First-principles data

- PdSn4 (space group Ccce), (001) surface, 6.4 Å film: r2SCAN meta-GGA (remark: doubtful: it includes the strain energy of another functional's geometry) E_surf 0.6 J/m^2
- ordered PtGe0.5Si0.5 (space group Pmc2_1), (0 1 0) surface plane, d_slab = 18.2 Å: DFT (PBE) E_surf 1.6 J/m^2
- InAlN2 (space group R-3m), (11-20) surface, 4.6 Å film: r2SCAN+D4 E_surf 2.5 J/m^2
- Re (space group P63/mmc), (0001) surface, 15.7 Å film: SevenNet-0 (machine-learned potential) E_surf 2.2 J/m^2
- Cu2Al3 (space group Immm), (0 0 1) surface plane, d_slab = 13.9 Å: EAM (force field) E_surf 1.4 J/m^2
- SrSi2 (strontium disilicide) (space group I4_1/amd), (1 1 0) surface plane, d_slab = 7.7 Å: DFT-LDA E_surf 0.9 J/m^2
- B2 CoTi (space group Pm-3m), (110) surface, 4.2 Å film: SevenNet-0 (machine-learned potential) E_surf 1.5 J/m^2
- FeNiB2 (space group Pmn2_1), (1 0 0) surface plane, d_slab = 7.7 Å: DFT (PBE) (remark: doubtful: it includes the strain energy of another functional's geometry) E_surf 3.0 J/m^2
- Al3As2Sb (space group P3m1), (11-20) surface plane, d_slab = 6.2 Å: DFT (PBEsol) E_surf 0.7 J/m^2
- FeNiB (space group Fmmm), (1 1 0) surface plane, d_slab = 7.1 Å: r2SCAN meta-GGA (remark: doubtful: it includes the strain energy of another functional's geometry) E_surf 2.4 J/m^2
- SrCo2P2 (space group I4/mmm), (101) surface, 3.5 Å film: PET-OMat-S (machine-learned potential) E_surf 1.1 J/m^2
- NbGaC2 (space group P-3m1), (11-20) surface plane, d_slab = 7.0 Å: PET-MAD-S 1.6 (machine-learned potential) E_surf 1.9 J/m^2
- ordered Al0.5Ga0.5As (space group P3m1), (11-20) surface plane, d_slab = 4.0 Å: PBE+D3(BJ) (remark: doubtful: it includes the strain energy of another functional's geometry) E_surf 0.7 J/m^2
- WMo2 (space group Fmmm), (0 1 0) surface plane, d_slab = 6.7 Å: CHGNet 0.3.0 (machine-learned potential) E_surf 2.1 J/m^2
- stishovite (SiO2) (space group P42/mnm), (001) surface, 4.0 Å film: PET-OMat-S (machine-learned potential) E_surf 2.8 J/m^2; vs experimental value: SiO2 (phase not stated): mean surface energy = 0.287 J/m² (surface free energy in vacuo)
- ordered Al0.75In0.25 (space group I4/mmm), (1 0 0) surface plane, d_slab = 6.3 Å: DFT (PBEsol) E_surf 0.8 J/m^2
- L10 CoPt, (1 1 0) surface plane, d_slab = 3.8 Å: DFT (PBE) E_surf 2.1 J/m^2
- HfCoNiSi2 (space group I-4m2), (1 0 0) surface plane, d_slab = 5.6 Å: MACE-MPA-0 (machine-learned potential) E_surf 2.2 J/m^2
- B2 AuMg (space group Pm-3m), (1 1 0) surface plane, d_slab = 4.6 Å: DFT (PBEsol) E_surf 1.0 J/m^2
- HfSnO4 (space group Cmmm), (100) surface, 10.1 Å film: SevenNet-l3i5 (machine-learned potential) E_surf 0.9 J/m^2
- antifluorite lithium selenide, (1 1 1) surface plane, d_slab = 17.2 Å: PBEsol+D3 E_surf 0.6 J/m^2
- Cu3Au-type VIr3, (1 1 1) surface plane, d_slab = 6.6 Å: PET-MAD-S 1.6 (machine-learned potential) E_surf 2.9 J/m^2
- KAsF6 (potassium hexafluoroarsenate) (space group R-3), (11-20) surface plane, d_slab = 3.7 Å: r2SCAN meta-GGA E_surf 0.1 J/m^2
- layered α-lithium aluminate, (11-20) surface plane, d_slab = 9.8 Å: DFT (PBE) E_surf 2.0 J/m^2
- ordered Mg0.5Zn0.5O (space group Cmmm), (1 0 0) surface plane, d_slab = 11.6 Å: rigid-ion Morse (force field) E_surf 2.9 J/m^2
- theta-Al2O3 (space group C2/m), (001) surface, 21.9 Å film: rigid-ion Morse (force field) E_surf 2.5 J/m^2; vs experimental value: Al2O3 (phase not stated): mean surface energy = 0.905 J/m² (face)
- Au3CuSn4 (space group P-3m1), (10-10) surface plane, d_slab = 3.7 Å: DFT (PBEsol) E_surf 0.6 J/m^2
- rutile-type iridium oxide, (1 0 0) surface plane, d_slab = 9.0 Å: SevenNet-0 (machine-learned potential) E_surf 1.1 J/m^2
- bcc iron, (1 1 0) surface plane, d_slab = 5.9 Å: MACE-MPA-0 (machine-learned potential) E_surf 2.4 J/m^2; vs experimental value: Fe (bcc, Im-3m): mean surface energy = 2.1 J/m²
- KLuF4 (potassium lutetium tetrafluoride) (space group R-3m), (11-20) surface plane, d_slab = 3.9 Å: PET-MAD-S 1.6 (machine-learned potential) E_surf 0.4 J/m^2
- AgIn (space group P-6m2), (11-20) surface, 11.1 Å film: PET-MAD-S 1.6 (machine-learned potential) E_surf 0.5 J/m^2
- ScInGaN3 (space group P3m1), (11-20) surface plane, d_slab = 7.9 Å: DFT (PBEsol) E_surf 2.1 J/m^2